DFT results

PBE+D3 gives ordered In₀.₅Al₀.₅Sb (I4̄2d) (+2% biaxial strain in the (001) plane) a calculated band gap of 0.32 eV.

GW (G0W0@PBE) predicts that cubic potassium bismuthide has a calculated band gap of 0.74 eV.